First-principles data

[r²SCAN on r²SCAN+rVV10 geometries] self-standing TiO2(001) film of 6 cationic layers derived from the bulk brookite structure, clean surfaces, biaxial strain ε = -2%, indices of the 9.2 × 5.4 × 5.1 Å bulk cell (remark: not checked against measurements; these methods wrongly put other TiO2 phases below rutile): energy relative to the bulk rutile (P42/mnm) phase without strain = 291.8 meV per cation, energy of the equally strained crystal that it was cut from relative to the bulk rutile (P42/mnm) phase without strain = 1.8 meV per cation